Hf2TiRh [P4/mmm] was studied in DFT-PBEsol, where its elastic constant C13 equals 116.0 GPa, its elastic constant C33 equals 188.2 GPa, its elastic constant C44 equals 71.97 GPa, its Poisson's ratio (Hill average) equals 0.327, its longitudinal speed of sound in a polycrystal equals 4.337 km/s and its transverse speed of sound in a polycrystal equals 2.198 km/s.
Within DFT-PBEsol, tetragonal ordered In₀.₂₅Ga₀.₂₅Al₀.₅Sb [P4̄m2] is found to have an elastic constant C13 of 38.51 GPa, an elastic constant C33 of 74.39 GPa, an elastic constant C44 of 34.37 GPa, a Poisson's ratio (Hill average) of 0.274, a Vickers hardness (empirical estimate) of 4.098 GPa and a longitudinal speed of sound in a polycrystal of 4.179 km/s.
Within DFT-PBEsol, hexagonal Ba-Zn-Ga compound BaZnGa [P6̄m2] is found to have an elastic constant C13 of 23.48 GPa, an elastic constant C33 of 56.58 GPa, an elastic constant C44 of 13.07 GPa, a Drude plasma energy (mean over directions) of 4.351 eV, a Drude plasma energy (in the basal plane) of 5.047 eV and a Drude plasma energy (along c) of 2.420 eV.
tetragonal Y-Sc-Cu compound Y₂ScCu [P4mm] was studied in DFT-PBEsol, where its elastic constant C13 equals 43.36 GPa, its elastic constant C33 equals 72.45 GPa, its elastic constant C44 equals 36.19 GPa, its Drude plasma energy (mean over directions) equals 3.407 eV, its Drude plasma energy (in the basal plane) equals 3.865 eV and its Drude plasma energy (along c) equals 2.224 eV.